{"formula": "Ti₄CuNiAl₆", "sg": "P3̄m1, no. 164", "xc": "MS1", "remark": "doubtful: it includes the strain energy of another functional's geometry", "energy of mixing from Ti2NiAl3 and Ti2CuAl3 in the P63/mmc structure [meV/atom]": -1.257}